Calculated properties

Ta in an interstitial position (Ta_i) in cubic ordered AlSb0.75As0.25 [#215] (ordered alloy, chemical potentials referenced to the elemental phases) was studied in r2SCAN+rVV10 with HSE06 band edges (remark: a lower state may be missing; not checked against measurements), where its ΔH_f (E_F = E_VBM + E_g/2) equals 2.73 eV and its q minimizing the formation energy E_f(q) at E_F = E_g/2 above the VBM equals 2 e.